- HfSe2 (R-3m): HSE06+D3 net moment 0.00 μB per atom
- orthorhombic Nb2O5 (Pbam): HSE06 net moment 0.00 μB per atom
- monoclinic NbW2HSe6 (Cm): optB86b-vdW net moment 0.00 μB per atom
- rhombohedral K2Na2BeP2 (R-3m): r2SCAN net moment 0.00 μB per atom